triclinic Ga4Ag4S6TeSe (space group P1) by PBE -> density 4.882 g/cm³, mean distance to the nearest neighbour 2.409 Å, lattice constant a 6.792 Å, lattice constant b 6.905 Å, lattice constant c 8.335 Å, mean distance from Se to its 4 nearest neighbours 2.575 Å
trigonal Cd2SeTe (space group P3m1), chlorine dopant on a selenium site, 1 in 9 by PBE+D3(BJ) -> substitution energy 0.22 eV
trigonal Zn2CdMgO4 (space group P3m1), neutral oxygen vacancy defect (site 3 of 8), 48-atom cell by PBE -> net spin moment of the cell 0.000 μB, largest spin moment on one atom 0.000 μB
rhombohedral In2TeSe (space group R3m), freestanding sheet, 1 layer by PBEsol+D3 (remark: doubtful) -> electron affinity 4.27 eV
SiGe (space group P21/m), neutral Si-on-Ge antisite (next to 1 Ge and 3 Si), under +2% of biaxial strain in the (001) plane ({110} on the underlying cubic axes), 64-atom cell, Ge-rich by PET-OMat-S (machine-learned potential) -> formation energy -0.02 eV
orthorhombic K2Se3 (space group Cmc21) by r²SCAN+rVV10 -> calculated band gap 0.91 eV
PtS2 (space group P-3m1), sheet, 5 layers by r2SCAN -> ionization potential 5.43 eV
trigonal Zn3S2Se (space group P3m1), neutral zinc vacancy defect (site 2 of 6), 36-atom cell, from the pure elements by SevenNet-0 (machine-learned potential) -> formation energy 2.87 eV